| Formula | Space group | Case | Method | Remark | Result |
|---|---|---|---|---|---|
| trigonal Cd<sub>8</sub>Te<sub>3</sub>Se<sub>4</sub>S | P3m1, no. 156 | - | r2SCAN | - | theoretical energy band gap 0.82 eV |
| tetragonal MgPd<sub>5</sub>Te | P4/mmm, no. 123 | - | r2SCAN+SOC | - | electronic DOS in a window of about ±0.4 eV centered on the Fermi energy 0.290 states/eV per atom |
| monoclinic Hg<sub>3</sub>ZrSe<sub>2</sub>Br<sub>6</sub> | P2<sub>1</sub>/c, no. 14 | - | HSE06 | - | theoretical width of the largest electronic gap close to E<sub>F</sub> 3.082 eV; theoretical HOMO-LUMO gap 3.082 eV |
| orthorhombic Ta<sub>2</sub>O<sub>5</sub> | Cmmm, no. 65 | substitutional Pd on the Ta site, substitution level 1/8 | HLE17 | - | net spin magnetisation per cell 1 μ_B; largest single-site spin moment (m<sub>max</sub>) 0.332 μ_B |
| tetragonal V<sub>4</sub>W<sub>5</sub> | I4/mmm, no. 139 | - | SevenNet-l3i5 (machine-learned potential) | - | second-order elastic constant C<sub>11</sub> 317.2 GPa; second-order elastic constant C<sub>12</sub> 241.2 GPa; second-order elastic constant C<sub>13</sub> 231.8 GPa; second-order elastic constant C<sub>33</sub> 320.1 GPa; second-order elastic constant C<sub>44</sub> 44.31 GPa |
| hexagonal LaNiSb | P6<sub>3</sub>/mmc, no. 194 | - | PBEsol+DMFT | - | largest lasting magnetic moment of any d shell in the paramagnetic regime 0.053 μ_B; highest instantaneous on-site magnetic moment of the d electrons 0.966 μ_B |
| triclinic TaW<sub>3</sub>S<sub>5</sub>Se<sub>3</sub> | P1, no. 1 | neutral Se-site vacancy (site 1 of 3), 24-atom cell, μ<sub>i</sub> = μ<sub>i</sub>(pure element) | rVV10 | - | E<sub>f</sub> 2.96 eV |
| tetragonal LaPd<sub>5</sub>Al<sub>2</sub>(100) | I4/mmm, no. 139 | 10.4 Å thin film | HSE06 | - | electronic DOS in a window of about ±0.2 eV centered on the Fermi energy 0.359 states/eV per atom |
| tetragonal Cs<sub>3</sub>PdH<sub>5</sub> | P4/mbm, no. 127 | neutral H-site vacancy (1-fold site), 36-atom supercell | r2SCAN50 | - | theoretical width of the largest electronic gap close to E<sub>F</sub> 4.242 eV; theoretical HOMO-LUMO gap 4.242 eV; net spin magnetisation per cell 1 μ_B; largest single-site spin moment (m<sub>max</sub>) 0.417 μ_B |
| ScZn2 | P63/mmc | - | HSE06 | - | volume 17.1 Å^3/atom |
| orthorhombic MgHg<sub>2</sub>SSe<sub>2</sub>(110) | Cmc2<sub>1</sub>, no. 36 | 12.6 Å thin film | LDA | - | electron affinity 4.83 eV |
| cubic ZrV<sub>4</sub>Mo | F-43m, no. 216 | substitutional Ta on the vanadium site, substitution level 1/16 | HISS | - | electronic DOS in a window of about ±0.4 eV centered on the Fermi energy 0.812 states/eV per atom |
| monoclinic SnSi<sub>4</sub>C<sub>5</sub> | Cm, no. 8 | substitutional N on the C site (site 2 of 5), substitution level 1/15 | PBEsol | - | ΔE<sub>sub</sub> -0.63 eV |
| orthorhombic KLiCu<sub>2</sub>Cl<sub>4</sub>(001) | I222, no. 23 | 16.0 Å thin film | HSE06 | - | electron affinity 2.45 eV |
| tetragonal CaZn<sub>2</sub>Al<sub>2</sub> | I4/mmm, no. 139 | - | PET-OMat-S (machine-learned potential) | - | formation energy per atom -0.29 eV atom⁻¹ |
| monoclinic In<sub>4</sub>SSe<sub>2</sub>Te<sub>3</sub> | Cm, no. 8 | substitutional Br on the Te site (site 1 of 3), substitution level 1/9 | SOGGA | doubtful: it includes the strain energy of another functional's geometry | ΔE<sub>sub</sub> -1.27 eV |
| PtIn2 | Fm-3m | Sn substituting for Pt, 1 in 8 | LDA | doubtful: it includes the strain energy of another functional's geometry | ΔE<sub>sub</sub> 1.63 eV |
| monoclinic In<sub>2</sub>Al<sub>3</sub>P<sub>2</sub>As<sub>3</sub>(100) | C2, no. 5 | 13.6 Å thin film | PBEsol | - | electron affinity 3.73 eV |
| rhombohedral La<sub>8</sub>As<sub>3</sub>P<sub>3</sub>N | R-3m, no. 166 | - | LDA | - | electronic DOS in a window of about ±0.4 eV centered on the Fermi energy 0.540 states/eV per atom |
| D022 VPd<sub>3</sub> | I4/mmm, no. 139 | substitutional Au on the Pd site (site 1 of 2), substitution level 1/24 | PBEsol | doubtful | ΔE<sub>sub</sub> 0.08 eV |
| cubic RhPtNiGa(110) | F-43m, no. 216 | 6.3 Å thin film | PBEsol | - | magnetic moment 0.33 μB per atom |
| Sb4SSeTe4 | R3m | - | rVV10 | - | theoretical HOMO-LUMO gap 0.156 eV |
| orthorhombic MoMn<sub>2</sub>B<sub>4</sub> | Immm, no. 71 | - | r2SCAN | - | electronic DOS in a window of about ±0.4 eV centered on the Fermi energy 0.334 states/eV per atom; spin polarization near the Fermi level -16.51 %; largest single-site spin moment (m<sub>max</sub>) 2.283 μ_B |
| Rb4SSe | P4/mmm | (101) surface, 4.5 Å film | HISS | - | ionisation energy 3.55 eV |